In6Cu6La (Immm) by r²SCAN => interband imaginary permittivity ε″ at 0.5 eV 62, interband imaginary permittivity ε″ at 0.75 eV 44, interband imaginary permittivity ε″ at 1 eV 36, interband imaginary permittivity ε″ at 1.25 eV 32, interband imaginary permittivity ε″ at 1.5 eV 31, interband imaginary permittivity ε″ at 2 eV 30